Crystal & Symmetry & Case & Functional & Remark & Result \\
\hline
MgSe & Cmcm & - & r2SCAN+rVV10 & - & net magnetic moment 0.00 μB per atom \\
LiN$_{2}$ & No. 166 & spin-orbit: if heavy & anisotropic Eliashberg theory in r2SCAN & - & superconducting temperature by anisotropic Eliashberg theory in r2SCAN, with any correction for spin-orbit coupling 5.9 K \\
AgAlGe2As4 & I-4 & - & DFT (r2SCAN) & - & volume 23.5 Å³ per atom \\
PtInGa & No. 216 & - & DFT (r2SCAN) & - & density 10.62 g/cm³; energy above competing phases 56 meV/atom; cohesive energy 4.20 eV/atom; states at Fermi level 0.37 per eV per atom \\
ZnGaAlGeN$_{4}$ & No. 7 & (110) facet & DFT (r2SCAN) & may be polar & surface energy 2.04 J/m² \\
PtGeS & No. 29 & - & a fit to the RPA's screening (on r2SCAN's bands) & - & inverse range of the screening 1.38 Å⁻¹ \\
Mg$_{2}$SnO$_{4}$ & No. 55 & - & DFT (r2SCAN) & - & net magnetic moment 0.00 μB per atom \\
TiAl4C4 & P-3m1 & spin-orbit: if heavy & anisotropic Eliashberg theory in r2SCAN & - & superconducting temperature by anisotropic Eliashberg theory in r2SCAN, with any correction for spin-orbit coupling 1.4 K \\
CaTi$_{2}$O$_{4}$ & No. 63 & - & DFT (r2SCAN) & - & contrast of the reflectance between polarisations at 633 nm 23 points; mean ε2 of the transitions between bands from 800 to 2500 nm 8.2; mean absorption of a small sphere in water from 700 to 1350 nm 16.2 μm² per μm³; mean absorption of a small sphere in water from 400 to 700 nm 24.2 μm² per μm³ \\
C49 HfSi$_{2}$ & - & - & DFT (r2SCAN) & - & shear modulus 102 GPa; Young's modulus 244 GPa \\
Al$_{2}$Si$_{5}$C$_{5}$N$_{2}$ & No. 160 & - & DD-r2SCANH & - & theoretical band gap 1.97 eV \\
CdAlSbTe & No. 160 & non-spin-polarized & hybrid DFT (HSE06) & - & theoretical least direct gap 1.62 eV; density 5.03 g/cm³ \\
Ca$_{3}$LaRh$_{4}$ & No. 166 & - & MS2 & - & volume 20.1 Å³ per atom \\
CuAuGa$_{2}$Te$_{4}$ & No. 7 & temperature: 600, bands: hse06, carriers: holes, doping: 19 & perturbation theory (r2SCAN) & - & electronic permittivity, as AMSET was given it 12.2 \\
Li$_{3}$Zr$_{2}$TiRh$_{3}$Sn$_{2}$Ge & No. 119 & - & r2SCAN+rVV10 & - & shear modulus 75 GPa; Young's modulus 191 GPa \\
Rb$_{2}$Au$_{5}$In$_{8}$ & No. 164 & - & DFT (r2SCAN) & - & bulk modulus 34 GPa \\